First-principles data

bare AlN(10-10), ordered monolayer of the carboxylic acid C7HF5O2 (R-COOH → RCOO* + H*, R = pentafluorophenyl, H* on a surface anion), 4.32 molecules per nm², 2 per cell by optB88-vdW on rev-vdW-DF2 geometries (remark: not checked against measurements) => reaction energy per molecule (from the uncoated surface and the gas, negative if favourable) -4.76 eV
hydroxylated α-Al2O3(0001) surface with 15.3 bridging OH groups per nm², ordered monolayer of the silanetriol C6H3F5O3Si (O-H* + R-Si(OH)3 → O-Si(OH)2R* + H2O, R = pentafluorophenyl), 2.56 molecules per square nanometre, with 1 in the computational cell by BEEF-vdW on rev-vdW-DF2 geometries (remark: not checked against measurements; the silanes aren't cross-linked) => reaction energy per molecule (from the uncoated surface and the gas, negative if favourable) -0.10 eV
bare wurtzite ZnO(10-10), ordered monolayer of the phosphonic acid C11H25O4P (R-PO(OH)2 → RPO3H* + H*, R = 11-hydroxyundecyl, H* on a surface anion), 2.98 molecules per nm², 1 per cell by optB88-vdW on rev-vdW-DF2 geometries (remark: not checked against measurements) => reaction energy per molecule (from the uncoated surface and the gas, negative if favourable) -4.50 eV
clean (001) surface of tetragonal, β-Mo2N-structured W2N, ordered monolayer of the amine C8H19N (R-NH2 → RNH2*, R = octyl), 5.46 molecules per square nanometre, with 1 in the computational cell by optB88-vdW on rev-vdW-DF2 geometries (remark: not checked against measurements; the uncoated surface has a lower, rebuilt form) => reaction energy per molecule (from the uncoated surface and the gas, negative if favourable) -2.15 eV
unmodified niobium (110), ordered monolayer of the carboxylic acid C7H6O2 (R-COOH → RCOO* + ½ H2, R = phenyl), 4.34 molecules per square nanometre, with 2 in the computational cell by optB88-vdW on rev-vdW-DF2 geometries (remark: not checked against measurements; a carboxylate has bent over, and binds through its carbon too) => reaction energy per molecule (from the uncoated surface and the gas, negative if favourable) -3.58 eV
unmodified iridium (111), ordered monolayer of the thiol C11H24OS (R-SH → RS* + ½ H2, R = 11-hydroxyundecyl), 5.24 molecules per square nanometre, with 1 in the computational cell by r²SCAN+rVV10 on rev-vdW-DF2 geometries (remark: not checked against measurements; a thicker slab probably binds a little more strongly) => reaction energy per molecule (from the uncoated surface and the gas, negative if favourable) -2.62 eV
unmodified silver (111), ordered monolayer of the phosphonic acid C10H6F17O3P (R-PO(OH)2 → RPO3* + H2, R = 1H,1H,2H,2H-perfluorodecyl), 3.47 molecules per square nanometre, with 1 in the computational cell by r²SCAN+rVV10 on rev-vdW-DF2 geometries (remark: not checked against measurements) => reaction energy per molecule (from the uncoated surface and the gas, negative if favourable) -1.02 eV, work function of the uncoated surface 4.51 eV
unmodified platinum (111), ordered monolayer of the phosphonic acid C7H9O3P (R-PO(OH)2 → RPO3H* + ½ H2, R = benzyl), 4.28 molecules per square nanometre, with 2 in the computational cell by r²SCAN+rVV10 on rev-vdW-DF2 geometries (remark: not checked against measurements) => reaction energy per molecule (from the uncoated surface and the gas, negative if favourable) -1.33 eV, work function of the uncoated surface 5.84 eV
bare tetragonal SrTiO3(001), TiO2-ended, ordered monolayer of the amine C12H27N (R-NH2 → RNH2*, R = dodecyl), 3.3 molecules per square nanometre, with 1 in the computational cell by rev-vdW-DF2 (remark: not checked against measurements) => reaction energy per molecule (from the uncoated surface and the gas, negative if favourable) -2.08 eV, reaction energy per area (from the uncoated surface and the gas, negative if favourable) -6.9 eV/nm²
bare WC(0001), ending in W, ordered monolayer of the phosphonic acid C12H27O3P (R-PO(OH)2 → RPO3H* + ½ H2, R = dodecyl), 3.42 molecules per nm², 1 per cell by r²SCAN+rVV10 on rev-vdW-DF2 geometries (remark: not checked against measurements) => reaction energy per molecule (from the uncoated surface and the gas, negative if favourable) -3.56 eV, work function of the uncoated surface 5.14 eV
unmodified nickel (111), ordered monolayer of C6H6O (R-OH → RO* + ½ H2, R = phenyl), 3.85 molecules per square nanometre, with 2 in the computational cell by rev-vdW-DF2 (remark: not checked against measurements; a ring has leant over, and binds through its carbons) => reaction energy per molecule (from the uncoated surface and the gas, negative if favourable) -1.19 eV, reaction energy per area (from the uncoated surface and the gas, negative if favourable) -4.6 eV/nm²
clean RuO2(110), ordered monolayer of the alcohol C8H18O (R-OH → RO* + H*, R = octyl, H* on a surface anion), 3.4 molecules per square nanometre, with 2 in the computational cell by rev-vdW-DF2 (remark: not checked against measurements; r2SCAN+rVV10's magnetism here may be an artefact; without spin, though the layer may be magnetic) => reaction energy per molecule (from the uncoated surface and the gas, negative if favourable) -2.24 eV, reaction energy per area (from the uncoated surface and the gas, negative if favourable) -7.6 eV/nm²